DFT results

Calculations on an O atom (bonded to 2 Ga and 1 Zn; 3.30 Å from the defect) at an O vacancy holding one H (charge +1; as H on metal; the missing O was bonded to 1 In and 2 Zn; nearest metals Zn at 2.0 Å, In at 2.1 Å, Zn at 2.3 Å, Ga at 2.8 Å and Ga at 3.0 Å) in a-InGaZnO$_{4}$ with LAK on r2SCAN geometries (remark: such values missed their lab check; a learned potential made the glass) yield a quadrupole coupling C_Q of ¹⁷O of 5.75 MHz.